Calculated properties

hexagonal Mn3Pt (space group P63/mmc, No. 194) / r2SCAN / L* 78 / colour parameter a* 1 / CIELAB b* (+ yellow, − blue) -1 / colour coordinate C* (CIELAB) 1
cubic Li6CrH8 (space group Fm-3m, No. 225) / r2SCAN / L* 38 / colour parameter a* -8 / CIELAB b* (+ yellow, − blue) -2 / colour coordinate C* (CIELAB) 8
orthorhombic MoRhCu (space group Imm2, No. 44) / r2SCAN / ε_2 at 3 eV excluding the intraband (Drude) term 28 / ε_2 at 5 eV excluding the intraband (Drude) term 9.4
orthorhombic Sc3PSe2 (space group Immm, No. 71) / r2SCAN / Sc 3d electron count per atom (filled states) 1.9 / band center ε_3d − E_F of occupied Sc states -3.31 eV / P 3p electron count per atom (filled states) 4.1 / band center ε_3p − E_F of occupied P states -3.69 eV / Se 4p electron count per atom (filled states) 4.8 / band center ε_4p − E_F of occupied Se states -4.94 eV
trigonal TaMo3Fe8 (space group P3m1, No. 156) / r2SCAN / theoretical VBM–CBM gap 0.00 eV
orthorhombic NbPdTe5 (space group Pnma, No. 62) / r2SCAN+rVV10 / single-crystal elastic constant C11 115 GPa / single-crystal elastic constant C12 38.4 GPa / single-crystal elastic constant C13 25.2 GPa / single-crystal elastic constant C22 101 GPa / single-crystal elastic constant C23 17.2 GPa / single-crystal elastic constant C33 27.3 GPa
WMo2Fe (space group Cmmm) / r2SCAN / L* 81 / colour parameter a* 1 / CIELAB b* (+ yellow, − blue) 2 / colour coordinate C* (CIELAB) 2
orthorhombic YMnInTe3 (space group Cmcm, No. 63) / r2SCAN+rVV10 / In-site V_zz -2.08 ×10²¹ V/m² / η of the EFG at In 0.44 / In NQCC (absolute value) 38.8 MHz / highest In NQR frequency 6.37 MHz
Ba5SrPd (space group Immm) / r2SCAN / NN Ba–Pd separation 3.07 Å / NN Ba–Sr separation 4.41 Å
trigonal Cs3At2Br (space group P-3m1, No. 164) / r2SCAN+rVV10 / theoretical lowest direct bandgap 3.76 eV / theoretical energy gap including spin-orbit interaction 2.96 eV / theoretical smallest same-k valence-to-conduction gap with SOC 2.96 eV
V4O5F7 (space group P1) / r2SCAN+U / shear elastic modulus 48.9 GPa / Young's modulus of elasticity 99.5 GPa / Poisson's ratio (μ) 0.02 / crystal density 3.51 g cm⁻³ / bulk modulus 28.5 GPa / universal anisotropy index (5G_V/G_R + K_V/K_R − 6) 1.9
tetragonal Pt2PoO4 (space group I41/a, No. 88) / HSE06 / theoretical lowest direct bandgap 0.85 eV / theoretical energy gap including spin-orbit interaction 0.14 eV / theoretical smallest same-k valence-to-conduction gap with SOC 0.24 eV
rhombohedral Zr4CN3 (space group R-3m, No. 166) / r2SCAN / λ at the reflectance dip 400 nm / R at the reflectance dip 14 %
tetragonal Sr2EuTl3 (space group P4/mmm, No. 123) / r2SCAN / NN Eu–Tl separation 3.43 Å / NN Sr–Tl separation 3.52 Å
rhombohedral K3SbSe4 (space group R3c, No. 161) / r2SCAN+rVV10 / ratio of bulk modulus to shear modulus 2.80 / v_l 2.64 km s⁻¹ / transverse sound velocity 1.30 km s⁻¹ / average sound speed v_avg 1.46 km s⁻¹ / Debye temperature 138 K / theoretical minimum κ_L 0.29 W/mK
orthorhombic Sr2Rh2Cd (space group Immm, No. 71) / r2SCAN / ΔH_f -0.33 eV atom⁻¹
trigonal K3ScU2O9 (space group P-3m1, No. 164) / r2SCAN shifted to the HSE06 gap + spin-orbit coupling / long-wavelength index of refraction 2.03 / high-frequency dielectric constant 4.12 / optical constant n at 589 nm 2.10 / birefringence in the long-wavelength limit 0.012 / birefringence (λ = 589 nm) 0.016 / Abbe's number 21
RbNaAl2Br8 (space group R-3) / r2SCAN+rVV10 / V/N 31.5 Å3/atom
orthorhombic In(SH)Se (space group Cmc21, No. 36) / r2SCAN+rVV10 / hole DOS effective mass 1.9 mₑ / effective valence band density of states (300 K) 6.8e+19 per cm³ / splitting of the top two valence bands 0.12 eV
orthorhombic Ca2GeAs2 (space group Cmc21, No. 36) / r2SCAN + spin-orbit coupling / energy separation of the spin-split valence bands 15 meV / energy separation of the spin-split conduction bands 0.00 meV
monoclinic BiO2 (space group C2/c, No. 15) / r2SCAN / first-order pressure coefficient of the electronic gap 3.9 meV/GPa / theoretical ∂E_g/∂(ln V) -0.27 eV / bulk modulus 69.6 GPa
monoclinic RbTl2TaI8 (space group P2/m, No. 10) / r2SCAN+rVV10 / Rb 4p electron count per atom (filled states) 6.0 / DOS-weighted average of E − E_VBM over occupied Rb 4p states -10.79 eV / Tl 6s electron count per atom (filled states) 1.9 / DOS-weighted average of E − E_VBM over occupied Tl 6s states -4.35 eV / Tl 6p electron count per atom (filled states) 1.1 / Ta 5d electron count per atom (filled states) 3.6
triclinic C7H9ClN4O2 (space group P-1, No. 2) / r2SCAN+rVV10 / compression modulus 14 GPa
tetragonal ZrNiPtZn (space group I-4m2, No. 119) / r2SCAN / real part of the dielectric function at 633 nm 3.8 / dielectric loss factor ε″ at 633 nm wavelength 25